At the dielectric-dependent range-separated hybrid r²SCAN level, Au on Mo's site in free-standing monolayer 2H-MoS2 (remark: such values missed their lab check) shows an acceptor ionization energy (0/-) of 1.83 eV, a (0/-) thermodynamic transition level below the conduction band edge of 0.92 eV, a vacuum-referenced (0/-1) charge transition level of -4.83 eV, a (-/2-) thermodynamic transition level above the valence band edge of 2.83 eV, a (-/2-) thermodynamic transition level below the conduction band edge of -0.07 eV and a vacuum-referenced (-1/-2) charge transition level of -3.83 eV.

Experiment gives Si (Fd-3m) a defect level below the conduction band of 0.15 eV (for Cu, donor, interstitial Cu). According to r2SCAN, the point defect Cu_i in Si (minimum-energy configuration at every charge state) has a (+/0) thermodynamic transition level above the valence band edge of 0.66 eV, a rate of change with pressure of E_T − E_V for the (+1/0) level of -9 meV/GPa and a pressure coefficient of the energy separation from the (+1/0) level up to the CBM of -9 meV/GPa.

At the HSE06 level, the point defect P_O in baddeleyite-type HfO2 (on O bonded to 3 Hf at 2.08 Å on average, magnetization 0 μB per cell at charge +5 and 1 μB per cell at charge +4, not the lowest-energy form at charge +4) (remark: it has rearranged away from the named sites; one charge is never the lowest (negative U)) shows a (5+/4+) thermodynamic transition level above the valence band edge of 3.03 eV and a (5+/4+) thermodynamic transition level below the conduction band edge of 2.69 eV.

At the DD-RSH-CAM level, the point defect Be_Al in α-Al2O3 in No. 167 (remark: a charge may not be stable; the carriers may be the host's own; the host's gap may be too wide; this method missed its lab check) shows a (+/0) thermodynamic transition level above the valence band edge of 1.87 eV and a donor ionization energy (+/0) of 8.11 eV.

According to HSE06, Re on Zr's site in monoclinic ZrO2 in P21/c (remark: spin-orbit coupling matters here, and is left out; less sure for a partly filled d or f shell; the host's gap may be too narrow) has a (3+/2+) thermodynamic transition level above the valence band edge of 1.48 eV, a (3+/2+) thermodynamic transition level below the conduction band edge of 3.79 eV, a (2+/+) thermodynamic transition level above the valence band edge of 2.01 eV, a (2+/+) thermodynamic transition level below the conduction band edge of 3.25 eV, a (+/0) thermodynamic transition level above the valence band edge of 2.98 eV and a donor ionization energy (+/0) of 2.29 eV.

According to r2SCAN, the point defect Al_C in cubic diamond (C) (μ_tot(q = +1) = 2 μB, μ_tot(q = 0) = 1 μB) (remark: less sure for a partly filled level; one charge would lose its carrier to a band; this method missed its lab check) has a (+/0) thermodynamic transition level above the valence band edge of -0.08 eV and a donor ionization energy (+/0) of 4.44 eV.

According to DD-r²SCAN, the point defect B_Ga in Ga1 N1 (minimum-energy configuration at every charge state) (remark: not checked against measurements) has a (+/0) thermodynamic transition level above the valence band edge of 0.30 eV, a rate of change with pressure of E_T − E_V for the (+1/0) level of -42 meV/GPa and a pressure coefficient of the energy separation from the (+1/0) level up to the CBM of 80 meV/GPa.

According to r²SCAN with HSE06 band edges, the point defect Re_Si in β-Si3N4 in No. 176 (remark: spin-orbit coupling matters here, and is left out; less sure for a partly filled d or f shell; the host's gap may be too narrow) has a (2+/+) thermodynamic transition level above the valence band edge of 0.94 eV, a (2+/+) thermodynamic transition level below the conduction band edge of 4.82 eV, a (+/0) thermodynamic transition level above the valence band edge of 2.34 eV, a donor ionization energy (+/0) of 3.43 eV, an acceptor ionization energy (0/-) of 3.58 eV and a (0/-) thermodynamic transition level below the conduction band edge of 2.19 eV.

At the dielectric-dependent range-separated hybrid r²SCAN level, an adatom of O on free-standing puckered monolayer SnSe (remark: the same atoms are lower as another defect; an unsure charge correction; such values missed their lab check) shows a (0/2-) thermodynamic transition level above the valence band edge of 1.24 eV, a (0/2-) thermodynamic transition level below the conduction band edge of 0.95 eV and a vacuum-referenced (0/-2) charge transition level of -3.84 eV.

At the DD-PBE0 on r²SCAN geometries level, an extra Ga atom in organosilicate glass (SiCOH) with two methyl groups to three Si (mean over cells' lowest sites) (remark: not checked against measurements; the glass is a bond-switching model) shows a (2+/+) thermodynamic transition level above the valence band edge of 2.01 eV and a (+/0) thermodynamic transition level above the valence band edge of 6.74 eV.

At the r²SCAN+rVV10 + SOC level, CO on P's site in free-standing monolayer phosphorene (remark: such values missed their lab check) shows an acceptor ionization energy (0/-) of 0.64 eV, a (0/-) thermodynamic transition level below the conduction band edge of 0.39 eV and a vacuum-referenced (0/-1) charge transition level of -4.56 eV.

At the HSE06 level, InSe (monolayer, freestanding) with SH in place of one selenium atom (remark: such values missed their lab check) shows a (+/-) thermodynamic transition level above the valence band edge of 1.68 eV, a (+/-) thermodynamic transition level below the conduction band edge of 0.58 eV and a vacuum-referenced (+1/-1) charge transition level of -4.75 eV.

According to r²SCAN with HSE06 band edges, the point defect W_Hf in ordered Hf0.5Zr0.5O2 in No. 2 (alloy with an ordered atomic arrangement) (remark: spin-orbit coupling matters here, and is left out; less sure for a partly filled d or f shell; a charge may not be stable; the carriers may be the host's own; the host's gap may be too narrow) has a (-/2-) thermodynamic transition level above the valence band edge of 5.15 eV and a (-/2-) thermodynamic transition level below the conduction band edge of 0.23 eV.

At the dielectric-dependent range-separated hybrid r²SCAN level, Al-for-Se substitution in a freestanding 2H-phase WSe2 monolayer (remark: such values missed their lab check) shows a (-/2-) thermodynamic transition level above the valence band edge of 2.71 eV, a (-/2-) thermodynamic transition level below the conduction band edge of -0.13 eV and a vacuum-referenced (-1/-2) charge transition level of -3.06 eV.

At the r²SCAN+rVV10 level, free-standing 1T-ZrSe2 monolayer with Te at the Se site (remark: the carrier is lower when delocalised; such values missed their lab check) shows a (2+/0) thermodynamic transition level above the valence band edge of -0.43 eV, a (2+/0) thermodynamic transition level below the conduction band edge of 1.27 eV and a vacuum-referenced (+2/0) charge transition level of -6.41 eV.

At the HSE06 level, O interstitial in amorphous In2O3 (at a site where it rests at charge 0 as a peroxide ion, with O bonded to In at 2.18 Å, In at 2.49 Å, In at 2.54 Å, and O bonded to In at 2.11 Å, In at 2.36 Å, In at 2.45 Å) (remark: a learned potential made the glass; not checked against measurements, and a related check on crystals missed; one site in one model) shows a (0/2-) thermodynamic transition level above the valence band edge of 0.92 eV.

At the DD-RSH-CAM level, the point defect Ru_i in rutile (TiO2) (remark: a lower state may be missing; less sure for a partly filled d or f shell; an unsure finite-size correction; this method missed its lab check) shows a (6+/5+) thermodynamic transition level above the valence band edge of 0.65 eV and a (6+/5+) thermodynamic transition level below the conduction band edge of 3.43 eV.

According to HSE06, N on O's site in amorphous InGaZnO4 (at an O site originally bonded to Zn at 1.91 Å, In at 2.09 Å, In at 2.18 Å, In at 2.27 Å) (remark: a learned potential made the glass; not checked against measurements, and a related check on crystals missed; one site in one model) has a (+/-) thermodynamic transition level above the valence band edge of 1.16 eV.

At the HISS level, the V_Si-V_C complex in 4H-SiC (on the hexagonal site of Si and the quasi-cubic site of C, magnetic moment 2 μB at charge 0 and 1 μB at charge -1, metastable configuration at charge -1) (remark: the spin is unsure; this method missed its lab check) shows an acceptor ionization energy (0/-) of 2.34 eV and a (0/-) thermodynamic transition level below the conduction band edge of 1.34 eV.

According to G0W0 from r²SCAN + r²SCAN relaxation energies, the point defect P_B in B1 N1 in No. 216 (remark: an unsure finite-size correction; the host's gap may be too narrow; not converged with the cell's size; not checked against measurements) has a (2+/+) thermodynamic transition level above the valence band edge of 4.75 eV.

At the HSE06 level, S on O's site in B-Nb2O5 in C2/c (on the 8f site with 2 Nb neighbours at a mean 1.94 Å) (remark: an unsure finite-size correction; the host's gap is unsure) shows a (6+/4+) thermodynamic transition level above the valence band edge of 2.54 eV and a (6+/4+) thermodynamic transition level below the conduction band edge of 1.63 eV.

According to HSE06, the point defect Fe_Si in sinoite (Si2N2O) (minimum-energy configuration at every charge state) (remark: not checked against measurements) has an acceptor ionization energy (0/-) of 1.09 eV, a rate of change with pressure of E_T − E_V for the (0/-1) level of 41 meV/GPa and a pressure coefficient of the energy separation from the (0/-1) level up to the CBM of 17 meV/GPa.

According to r²SCAN+rVV10 with HSE06 band edges, the point defect W_i in In1 P1 (remark: a lower state may be missing; spin-orbit coupling matters here, and is left out; less sure for a partly filled d or f shell; a charge may not be stable; an unsure finite-size correction) has a (4+/3+) thermodynamic transition level above the valence band edge of 0.22 eV and a (4+/3+) thermodynamic transition level below the conduction band edge of 1.19 eV.

According to HSE06, the point defect As_i in tetragonal PbTiO3 in No. 99 (remark: a lower state may be missing; an unsure finite-size correction; the host's gap is unsure; this method missed its lab check) has a (5+/3+) thermodynamic transition level above the valence band edge of 0.87 eV and a (5+/3+) thermodynamic transition level below the conduction band edge of 2.28 eV.

According to r²SCAN with HSE06 band edges + a hydrogenic model with r²SCAN's band mass, S on P's site in zinc-blende AlP in F-43m (remark: this method missed its lab check) has a (+/0) thermodynamic transition level above the valence band edge of 2.23 eV and a donor ionization energy (+/0) of 0.05 eV.

According to DD-RSH-CAM + a hydrogenic model with r²SCAN's band mass, Mg on Al's site in In3AlAs4 in P-43m (an ordered alloy) (remark: spin-orbit coupling matters here, and is left out; this method missed its lab check) has an acceptor ionization energy (0/-) of 0.04 eV and a (0/-) thermodynamic transition level below the conduction band edge of 1.11 eV.

According to G0W0 from r²SCAN + r²SCAN relaxation energies, the point defect Ti_Li in ferroelectric LiNbO3 in No. 161 (remark: less sure for a partly filled d or f shell; the host's gap is unsure; not converged with the cell's size; not checked against measurements) has a (3+/2+) thermodynamic transition level above the valence band edge of 4.12 eV.

At the r²SCAN with HSE06 band edges level, the point defect B_Sc in cubic Sc2O3 (24d site, 6-fold O coordination, mean distance 2.12 Å) (remark: the host's gap may be too narrow; the carriers probably lie mostly on the host's atoms) shows a (0/2-) thermodynamic transition level above the valence band edge of 4.99 eV and a (0/2-) thermodynamic transition level below the conduction band edge of 0.70 eV.

At the r2SCAN level, the point defect Al_N in Al1 N1 (minimum-energy configuration at every charge state) (remark: not checked against measurements) shows an acceptor ionization energy (0/-) of 3.53 eV, a rate of change with pressure of E_T − E_V for the (0/-1) level of 12 meV/GPa and a pressure coefficient of the energy separation from the (0/-1) level up to the CBM of 30 meV/GPa.

According to DD-r²SCAN, the point defect V_As in Al1 As1 (minimum-energy configuration at every charge state) (remark: not checked against measurements) has a (+/-) thermodynamic transition level above the valence band edge of 1.42 eV, a rate of change with pressure of E_T − E_V for the (+1/-1) level of -40 meV/GPa and a pressure coefficient of the energy separation from the (+1/-1) level up to the CBM of 22 meV/GPa.

According to HSE06, the N_O-C_O complex in beta-Ga2O3 in No. 12 (minimum-energy configuration at every charge state) (remark: its two charges lie on unlike sites or axes; not checked against measurements) has a (+/-) thermodynamic transition level above the valence band edge of 2.70 eV, a rate of change with pressure of E_T − E_V for the (+1/-1) level of -1 meV/GPa and a pressure coefficient of the energy separation from the (+1/-1) level up to the CBM of 47 meV/GPa.

At the HISS level, the point defect O_i in low quartz (SiO2) (spin-polarized, total moment 1 μB at charge state -1 and 0 μB at charge state -2, not the lowest-energy structure but a metastable one at charge state -1) (remark: this method missed its lab check) shows a (-/2-) thermodynamic transition level above the valence band edge of 5.07 eV and a (-/2-) thermodynamic transition level below the conduction band edge of 3.90 eV.